First-principles data

| compound | space group | system | method | remark | magnetic moment per atom [Bohr magnetons per atom] |
|---|---|---|---|---|---|
| NiCo5Rh4 | P-6m2, No. 187 | +3% uniaxial strain along [11-20], other dimensions held | BEEF-vdW | - | 1.1 |
| ZnAu2Ti | P4/mmm, No. 123 | on the lattice of TiAu2Al | DFT-PBEsol | - | 0.2 |
| TlFeO3 | R-3, No. 148 | - | DFT-r2SCAN | - | 0.0 |
| CuZrF6 | Fm-3m, No. 225 | on the lattice of ZrAuF6 | DFT (LDA) | - | 0.1 |
| CeZnIn | P63/mmc | +2.25% biaxial strain in the (11-20) plane, other dimensions held | DFT-HSE06 | doubtful: the cells may be in different spin or electronic states, so their differences needn't come from the stated change | 0.5 |
| TiCo6Si5 | Cmmm | at 3 GPa | DFT-PBEsol | - | 0.0 |
| WC-type vanadium(IV) carbide | - | - | DFT-HSE06 | - | 0.5 |
| InAu2Ti | P4/mmm, No. 123 | - | r2SCAN-L | - | 0.2 |
| AlVO3 | P63/mmc, No. 194 | spins parallel | mBEEF | - | 0.4 |
| Al3Co2Fe2Si | P4/mmm, No. 123 | P4/mmm order with 8% unlike pairs | N12 | doubtful: the run may have ended in a false, metastable or unconverged electronic or spin state | 0.0 |
| Fe6MnGe | P-6m2, No. 187 | +3.6% uniaxial strain along [11-20] | DFT-r2SCAN | - | 2.4 |
| WRh2MnO8 | Cmmm, No. 65 | -1.2% biaxial strain in the (100) plane | DFT-HSE06 | - | 0.3 |